DFT results

Crystal  System  Theory  Remark  Result
hydrolytic cleavage of the tungsten–oxygen bond of the WO<sub>3</sub> model compound WO<sub>2</sub>(OH)-OWO<sub>2</sub>OH by H2O in an aqueous medium  pure-water hydrolysis, 4 explicit water molecules added  LC-ωPBE-D3(BJ)/SMD//B3LYP-D4  this method missed its lab check; the change with temperature is unreliable; the metal has fewer neighbors than in many solids, so may react far more easily than its film; the metal may hold too few waters; ωB97M-V's barriers on metals are below measured ones; forms with a further bridge, which can be much lower, were left out  base-10 logarithm of the per-bond Eyring rate (s⁻¹) in neat water at 80 °C 6.4; base-10 logarithm of the per-bond Eyring rate (s⁻¹) in neat water at 160 °C 7.6
B1-phase AlN with Mg occupying 25% and Hf occupying 25% of cation sites  zero pressure, one Al<sub>24</sub>Mg<sub>12</sub>Hf<sub>12</sub>N<sub>48</sub> SQS  DFT (r2SCAN)  the same calculation in r2SCAN+rVV10 missed its lab check  total energy relative to the wurtzite structure 135.1 meV per formula unit
clean Si(100)-p(2×2) with buckled dimers  band of the Si-Cl stretch of Cl bonded to Si (one mode per cell) at the reacting site after the step HfCl4 → HfCl3* + Cl*, computational cell 1.2 nm² in area  DFT (PBEsol)  not checked against measurements; the product may have lower forms; rough, from few k-points  absolute IR intensity A per cell (E ∥ surface, both directions summed) 37 km/mol
Ge(100)-(2×1), with one H on each dimer atom  etch step (*Ge)2(*GeH)Ge(OCH3) + HCl(g) → (*Ge)2GeCl(OCH3) + *GeH2 (HCl breaking the Ge-Ge dimer bond), 1.28 nm² cell  r2SCAN+rVV10  this method missed its lab check on barriers; a proton is already shared or passed in the adsorbed state  E<sub>a</sub> (from the adsorbed state) 1.53 eV